AlGaZnSe4 [I-4, #82] by DFT (PBEsol) => lowest q = 0 optical phonon frequency ν_opt (minus sign if imaginary) 77.64 cm^-1, average high-frequency dielectric constant 7.241, zero-frequency electronic refractive index (directional average) 2.691, extraordinary minus ordinary refractive index 0.026
HfTa2 [Fd-3m] by revPBE => lowest q = 0 optical phonon frequency ν_opt (minus sign if imaginary) -25.72 cm^-1
MoHf3N2 [Imm2, #44] by MACE-MPA-0 (machine-learned potential) => lowest q = 0 optical phonon frequency ν_opt (minus sign if imaginary) 88.00 cm^-1
Al4Se3S [P3m1, #156], uniaxial [11-20] strain of +1% by r2SCAN+D3(BJ)-ATM => lowest q = 0 optical phonon frequency ν_opt (minus sign if imaginary) 20.46 cm^-1, average high-frequency dielectric constant 5.698
Li6NBr3 [Fm-3m], at 12 GPa by DFT (PBEsol) => lowest q = 0 optical phonon frequency ν_opt (minus sign if imaginary) -230.0 cm^-1
Ta6GeSi [Pm-3] by MACE-MPA-0 (machine-learned potential) => lowest q = 0 optical phonon frequency ν_opt (minus sign if imaginary) 83.01 cm^-1
Ge2SeTe [P4/mmm], at 1 GPa by AM05 => lowest q = 0 optical phonon frequency ν_opt (minus sign if imaginary) -100.4 cm^-1
In2NAs [Pmn21, #31], biaxial ε∥ = +3.6%, (001) plane by PBE+D3(BJ) => lowest q = 0 optical phonon frequency ν_opt (minus sign if imaginary) 39.73 cm^-1
SnO2 [C2221, #20] by DFT (PBEsol) => lowest q = 0 optical phonon frequency ν_opt (minus sign if imaginary) -67.48 cm^-1
Ga2InBAs4 [P3m1, #156] by PET-OMat-S (machine-learned potential) => lowest q = 0 optical phonon frequency ν_opt (minus sign if imaginary) 11.06 cm^-1
Na6SbBi [P-6m2, #187], uniaxial [0001] strain of +1% by DFT (PBEsol) => lowest q = 0 optical phonon frequency ν_opt (minus sign if imaginary) 39.45 cm^-1
Cd3Zr [Pm-3m, #221] by r2SCAN meta-GGA => lowest q = 0 optical phonon frequency ν_opt (minus sign if imaginary) 96.52 cm^-1
AuCoTaLa [Amm2, #38] by MACE-MPA-0 (machine-learned potential) => lowest q = 0 optical phonon frequency ν_opt (minus sign if imaginary) 53.64 cm^-1
NaInW2O8 [I-4] by PET-MAD-S 1.6 (machine-learned potential) => lowest q = 0 optical phonon frequency ν_opt (minus sign if imaginary) 76.13 cm^-1
Sc3BN4 [Cmc21] by r2SCAN meta-GGA => lowest q = 0 optical phonon frequency ν_opt (minus sign if imaginary) -377.0 cm^-1, average high-frequency dielectric constant 7.137, zero-frequency electronic refractive index (directional average) 2.671
ZnSn2O3, 2D form, under an in-plane biaxial strain of +4% by DFT (PBE) => lowest q = 0 optical phonon frequency ν_opt (minus sign if imaginary) 38.08 cm^-1
Sn3Zr3N8 [R-3m, #166] by PET-OMat-S (machine-learned potential) => lowest q = 0 optical phonon frequency ν_opt (minus sign if imaginary) 83.89 cm^-1
FeSr2H6 [Fm-3m, #225] by MACE-MPA-0 (machine-learned potential) => lowest q = 0 optical phonon frequency ν_opt (minus sign if imaginary) 136.5 cm^-1
MoS2, 2D form, under an in-plane biaxial strain of +4.5% by revTPSS => lowest q = 0 optical phonon frequency ν_opt (minus sign if imaginary) 267.1 cm^-1
TiCdCl6, 2D form, under an in-plane biaxial strain of +2.4% by DFT (PBEsol) => lowest q = 0 optical phonon frequency ν_opt (minus sign if imaginary) 39.28 cm^-1
CuSbSe2 [R3m, #160] by PET-OMat-S (machine-learned potential) => lowest q = 0 optical phonon frequency ν_opt (minus sign if imaginary) 15.39 cm^-1
Cu3CdS2Se2 [P3m1, #156] by PET-OMAD-S (machine-learned potential) => lowest q = 0 optical phonon frequency ν_opt (minus sign if imaginary) 36.09 cm^-1
Mo4WZrN6 [P3m1, #156] by PET-MAD-S 1.6 (machine-learned potential) => lowest q = 0 optical phonon frequency ν_opt (minus sign if imaginary) 78.81 cm^-1
ZrGeO4 [P-421m, #113] by rigid-ion Morse (force field) => lowest q = 0 optical phonon frequency ν_opt (minus sign if imaginary) 185.7 cm^-1